DFT results

r2SCAN ΔSCF on r2SCAN+rVV10 geometries gives an N atom (in C9H24HfN3; bonded to 2 C and Hf; accepting an H bond from N) of the adsorbed product of the step N-H* + Hf(NEtMe)4 → N-Hf(NEtMe)3* + HNEtMe on α-cristobalite SiO$_{2}$(101) with a surface NH$_{2}$ density of 4.9 nm⁻² (adsorbed at an areal density of 0.61/nm²) (remark: not checked against measurements; one of several forms of this termination; the surface is metastable, as it has a lower form; the product may have lower forms) a change in N 1s binding energy from its value for N bonded to 2 C and one Hf in tetrakis(ethylmethylamido)hafnium(IV) vapour of -0.74 eV, a N 1s core-level shift in the initial-state approximation, referenced to N bonded to 2 C and one Hf in the free Hf(NEtMe)4 molecule of -0.18 eV and a contribution of final-state effects to the N 1s XPS shift relative to nitrogen bonded to 2 C and Hf in gaseous tetrakis(ethylmethylamido)hafnium of -0.56 eV.